Crystal & Space group & Method & Formation energy [eV/atom] \\
\hline
SnC & P3m1 & r²SCAN+rVV10 & 0.67 \\